Formula	Space group	Method	Share of Sb s in the valence edge [%]
FrSb₃F₁₀	No. 8	r2SCAN+rVV10	34